At the r2SCAN meta-GGA level, an In atom (bonded to 4 O; to 5 O without the defect; 2.52 Å from the defect) at an O vacancy (charge +2; the missing O was bonded to 3 In and 1 Ga; nearest metals Ga at 2.1 Å, In at 2.3 Å, In at 2.4 Å, In at 2.5 Å and Zn at 3.1 Å) in a-InGaZnO4 (remark: such values missed their lab check, which had only other elements; a learned potential made the glass; includes a lasting rearrangement of the glass) shows an indium-115 quadrupolar coupling C_Q of 305 MHz and a η (EFG) of 0.43.